CSi (F-43m), substitutional Nb on the Si site at the Si core of a Lomer dislocation, Burgers vector 1/2⟨110⟩, line along ⟨110⟩, glide plane (001), core structure: 5/7 ring, one defect per 12.3 Å of line by HSE06 on r²SCAN geometries (remark: the same calculation in r2SCAN missed its lab check in Si; the crystal between the cell's cores is strongly sheared) → defect–dislocation binding energy at E<sub>F</sub> = E<sub>V</sub> + 0.34 eV, positive for attraction 1.47 eV, defect–dislocation binding energy at E<sub>F</sub> = E<sub>V</sub> + 2.18 eV, positive for attraction 1.93 eV